We ran LDA on a neutral titanium antisite on the silicon site (site 2 of 2) in Ti₂Si₂MoC₅ (space group R3m) (cell size N_atoms = 40) and found that its DOS within ~0.4 eV of E_F is 0.335 states/eV per atom.
When AlScAgLiSe₄ (space group I4̄) is calculated with PET-OMAD-S (machine-learned potential), the c44 is 12.00 GPa, the highest Γ-point phonon frequency of the simulation cell is 348.2 cm^-1, the mixing enthalpy with respect to I4̄ LiAgAl₂Se₄ and I4̄ LiAgSc₂Se₄ is 4.980 meV/atom, the polycrystalline Poisson's ratio ν (Hill average) is 0.378, the v_L (polycrystal) is 3.744 km s⁻¹ and the speed of sound (shear waves, polycrystal) is 1.656 km s⁻¹.